Simulation summary

Formula	Symmetry	System	Theory	Remark	Result
CoFe7	Fm-3m	-	HSE06	-	calculated energy band gap 0.00 eV
Ir3La2Mn	R-3m	Pt_Ir, 1 in 12	r2SCAN	-	density of states N(E) averaged over approximately E_F ± 0.4 eV 0.642 states/eV per atom; near-E_F spin polarization -6.15 %; net μ_spin per cell 14.02 μB; largest on-site spin moment 3.712 μB
La5Ru2Sn	Fmmm	O_i (q = 0), 32-atom cell, from the pure elements	r2SCAN	doubtful: it includes the strain energy of another functional's geometry	formation enthalpy -5.60 eV
NbSnTiZn	Pmmm	V_Nb (q = 0), 32-atom cell	PBEsol	-	density of states N(E) averaged over approximately E_F ± 0.4 eV 0.564 states/eV per atom
Al3Ga2N5	R3m	V_N (q = 0) (site 5 of 5), 40-atom cell, from the pure elements	N12	doubtful: it includes the strain energy of another functional's geometry	formation enthalpy 4.82 eV
cubic tricopper nitride	-	Rh_Cu, 1 in 24	LDA	doubtful: it includes the strain energy of another functional's geometry	substitutional energy 1.14 eV
BiIn2Ni2	P3m1	Pb_Bi, 1 in 6	HSE06	doubtful: it includes the strain energy of another functional's geometry	substitutional energy -0.12 eV
AgAsLiMnTe4	I-4	-	TM	-	density of states N(E) averaged over approximately E_F ± 0.4 eV 0.262 states/eV per atom; near-E_F spin polarization 40.17 %; largest on-site spin moment 3.890 μB
La3Pd2CuIn3	P-62m	(10-10) surface, 13.2 Å film	HSE06	doubtful: it includes the strain energy of another functional's geometry	surface formation energy 1.13 J/m²
Au2Nb	Cmcm	Pt_Au, 1 in 24	r2SCAN+SOC	-	density of states N(E) averaged over approximately E_F ± 0.4 eV 0.537 states/eV per atom
GaN	-	(110) film, about 8 Å thick, with Sc for the outermost Ga	PBEsol+SOC	-	electron affinity (EA) 2.48 eV
BaAlSiF	P4/nmm	-	r2SCAN-L	doubtful: it includes the strain energy of another functional's geometry	formation energy from the elements -1.76 eV atom⁻¹
tetragonal silicon(IV) sulfide	I-42d	Au_Si, 1 in 8	PBEsol+D3(BJ)	-	calculated maximum gap around the Fermi energy 2.070 eV; calculated gap between the highest occupied and lowest unoccupied levels 0.000 eV
CdSb2O6	P-31m	Sn substituting for Sb, 1 in 6	LDA	doubtful: it includes the strain energy of another functional's geometry	substitutional energy 1.62 eV
Fe2Ni3	C2/m	-	RPA@PBEsol	doubtful: it includes the strain energy of another functional's geometry	formation energy from the elements -0.08 eV atom⁻¹
(0 0 1)-oriented Ga2Sr5 surface	C2/c	8.1 Å film	LDA	-	density of states N(E) averaged over approximately E_F ± 0.2 eV 1.176 states/eV per atom